formula, symmetry, functional, remark, E_form [eV/atom]
Hf2ZrTiS8, I-42m, SevenNet-0 (machine-learned potential), -, -1.32
Hf2Ta3C5, C2/m, PBE, -, -0.81
SrAl2SnO6, R32, PBE, -, -2.43
LaLuAl2O6, I-42m, r²SCAN, doubtful: it includes the strain energy of another functional's geometry, -3.65